DFT results

| crystal | space group | method | DOS at E_F [per eV per atom] |
|---|---|---|---|
| Li2AgZnF8 | Cmmm | r²SCAN | 0.28 |
| SrNiAlSi2 | I-4m2 | r²SCAN | 0.28 |
| Sr-Cu-Ag compound SrCu4Ag8 | #139 | r²SCAN | 0.29 |
| Rb2Al2Sb3 | C2/m | r2SCAN+rVV10 | 0.21 |
| MgNb2Ru5B2 (magnesium niobium ruthenium boride) | #127 | r²SCAN | 0.54 |
| Co-Ni-Pd compound Co2NiPd6 | #69 | r²SCAN | 0.80 |
| Sb(SeO3)2 | R3 | r2SCAN+rVV10 | 0.24 |
| Rh3CuZn2 | Cmmm | r²SCAN | 1.03 |
| Cu-Al compound Cu11Al9 | #10 | r²SCAN | 0.21 |
| Ca2SnGe2 (calcium tin germanide) | #127 | r²SCAN | 0.39 |
| CrNiGe (chromium nickel germanide) | #189 | r²SCAN | 0.36 |
| Nb-Mn-Al compound Nb6MnAl2 | #189 | r²SCAN | 0.75 |
| Pt3IrTe8 (platinum iridium telluride) | #12 | r2SCAN+rVV10 | 0.18 |
| Ag-Zn-In compound Ag4ZnIn2 | #12 | r²SCAN | 0.27 |
| Sn4SbTeSe2 | P2/m | r2SCAN+rVV10 | 0.38 |
| Sc-Rh-Ga compound Sc5RhGa4 | #123 | r²SCAN | 0.46 |
| ordered TaW2.5Mo2.5 | #12 | r²SCAN | 0.42 |
| Ca-Pt-Cu compound Ca8Pt2Cu | #8 | r²SCAN | 0.70 |
| Sr-Cu-Sn compound SrCuSn4 | #11 | r²SCAN | 0.43 |
| La5ScMg2 | I4/mmm | r²SCAN | 1.19 |
| Ni-Bi compound NiBi | #63 | r²SCAN | 0.62 |
| Ta-Nb-W-Mn compound TaNbWMn | #99 | r²SCAN | 0.60 |
| Ba4FN2 | #166 | r2SCAN+rVV10 | 0.33 |
| MgZn4Ge | F-43m | r²SCAN | 0.42 |
| Ti3N2 | R-3c | r²SCAN | 0.39 |
| CaCuZnGe2 (calcium copper zinc germanide) | #119 | r²SCAN | 0.19 |
| AcPd2F8 (actinium palladium fluoride) | #71 | r²SCAN | 0.17 |
| Hf-Rh-Zn compound HfRhZn11 | #12 | r²SCAN | 0.32 |
| K2PuZrTe4 (potassium plutonium zirconium telluride) | #10 | r2SCAN+rVV10 | 0.47 |
| Ni-Ir compound NiIr3 | #12 | r²SCAN | 0.92 |
| Mg-Zn-In compound Mg4ZnIn4 | #139 | r²SCAN | 0.39 |
| Sr-Ni-In compound Sr2Ni2In | #71 | r²SCAN | 0.68 |